- free-standing graphene sheet with one Br atom on it and a V_6 pore (one missing hexagon) whose 6 edge atoms are replaced by N: rev-vdW-DF2 on r2SCAN+rVV10 geometries (remark: barely checked against measurements) change in adsorption energy from the pristine sheet to the deepest site, negative if more strongly bound 0.25 eV
- alpha-quartz silica, S_O-Mg_Si pair, charge -1, spin 1/2, about C1 symmetry, nucleus: O with 2 Si at 1.61 Å, 3.04 Å from the atom with the most spin: r2SCAN on HSE06 geometries (remark: in a test radical the isotropic part was over 25% off the all-electron value) ¹⁷O hyperfine coupling (A_xx + A_yy + A_zz)/3 -5.29 MHz, anisotropic part b of the ¹⁷O hyperfine interaction (A∥ = a_iso + 2b) -4.58 MHz
- a-Al₂O₃ on a-SiO₂, O atom (bonded to 2 Si at 1.61 to 1.62 Å with an angle of 133°; 5.0 Å from the defect's centre; 1.9 Å into the amorphous SiO2 from the interface) at an O vacancy (charge 0; 3.1 Å into the amorphous SiO2 from the interface) in a stack: DFT-HSE06 (remark: one small model of the interface) q_O (IAO, ground state) -0.90 e
- (01-12) InF₃ surface, ligand transfer F* + Al(C2H5)3 → C2H5* + AlF(C2H5)2, which hands C2H5 to a top In atom (originally bonded to 6 F), 1.17 nm² cell: RPBE//r2SCAN+rVV10 (remark: not checked against measurements) energy of the most stable bound state found, relative to the separated reactants -1.85 eV, reaction energy from the deepest bound state found to the separated products 1.15 eV
- reactant complex (RC) of WO₂Cl₂ + (CH₃)₂NNH₂ → WO₂(CH₃N(CH₃)NH)Cl + HCl, a gas-phase protolysis, singlet: r2SCAN-D4//ωB97X-D3(BJ) (remark: not checked against measurements) relative enthalpy at 298 K (vs. separated reactants) -98.8 kJ/mol
- Br at the Σ9 (114)[1-10] symmetric tilt grain boundary in bcc Mo, most stable interstitial site, one solute atom per 0.84 nm²: DFT-r2SCAN (remark: this method missed its lab check) impurity segregation energy with respect to the substitutional position in bulk Mo (negative = attractive) -1.83 eV
- aluminum nitride (AlN), V_N-Si_Al pair, charge +1, spin 1/2, about Cs symmetry, nucleus: N with 4 Al at 1.88 to 1.90 Å, 4.88 Å from the atom with the most spin, mean of 2 alike: r2SCAN on HSE06 geometries (remark: in a test radical the isotropic part was over 25% off the all-electron value) isotropic part of the nitrogen-14 hyperfine tensor 15.2 MHz, ¹⁴N anisotropic hyperfine constant b (A∥ = a + 2b) 2.01 MHz
- In-Ga-Zn oxide (amorphous, 2:1:3 metal atomic ratio), O atom (bonded to 2 In and 2 Zn; 3.18 Å from the defect) at an O vacancy holding one H (charge +1; as H on metal; the missing O was bonded to 3 In and 1 Zn; nearest metals In at 2.0 Å, In at 2.1 Å, Zn at 2.5 Å, In at 2.6 Å and Zn at 3.2 Å): HSE06 on r2SCAN geometries (remark: such values missed their lab check; a learned potential made the glass) electric quadrupole coupling constant C_Q of the O-17 nucleus -3.51 MHz
- rutile GeO2 (space group P42/mnm), W on Ge's site, charge +1, spin 1/2, about D2h symmetry, nucleus: Ge with 6 O at 1.87 to 1.94 Å, 3.47 Å from the atom with the most spin, mean of 4 alike: DFT-HSE06 (remark: the isotropic part lacks core polarization) isotropic hyperfine coupling A_iso of the ⁷³Ge nucleus -11.4 MHz, uniaxial part (A∥ − A_iso)/2 of the Ge-73 hyperfine tensor -0.42 MHz
- GaAlAs₂:O (P-4m2, 6.25% of As sites, [O] = 1.4×10²¹ cm⁻³), ordered alloy, periodic array of neutral dopants, at the undoped r2SCAN lattice, site symmetry mm2, no spin-orbit coupling: LAK on r2SCAN geometries (remark: not checked against measurements; another form is close in energy, and other methods may prefer it) mag. moment/dopant 1 Bohr magnetons, μ(O) 0.06 Bohr magnetons, magnetic moment on the nearest neighbors of O 0.26 Bohr magnetons
- an O vacancy in amorphous In-Ti oxide (In:Ti = 5:1), Fermi level at the conduction band minimum, against ½O2: DD-PBE0 (remark: a learned potential made the glass; not checked against measurements; single trapped electrons weren't searched, and may be lower in hybrids; some of its traps are shallow in r2SCAN, and may ionise in a larger cell) σ(E_f) over sites, q = 0 0.63 eV
- amorphous In-Ga-Zn oxide (In:Ga:Zn = 4:1:1), O atom (bonded to 2 In and 1 Ga; 3.09 Å from the defect) at an O vacancy with one H 4.2 Å away (charge -1; as H on metal; the missing O was bonded to 1 In and 2 Ga; the metals nearest to the vacant site are Zn at 1.7 Å, In at 1.8 Å, In at 2.3 Å, In at 2.4 Å and Ga at 3.5 Å): DFT-r2SCAN (remark: such values missed their lab check; a learned potential made the glass; metals trap two of the electrons, and in HSE06 such forms are almost never as stable as charge +1) electric quadrupole coupling constant C_Q of the O-17 nucleus 3.75 MHz, quadrupolar asymmetry parameter η_Q 0.81